According to PET-OMat-S (machine-learned potential), InGaAl3Sb5 in No. 160 (+3% biaxial strain in the (0001) plane) has a volume of 32.8 Å³/atom.